Ca3SnCl8 (R-3m); r²SCAN+rVV10; electrons per atom (filled shells, Sn 5s) 2.0; band centre from the valence band top (filled shells, Sn 5s) -4.40 eV; electrons per atom (filled shells, Sn 5p) 1.3; electrons per atom (filled shells, Cl 3p) 5.7; band centre from the valence band top (filled shells, Cl 3p) -2.56 eV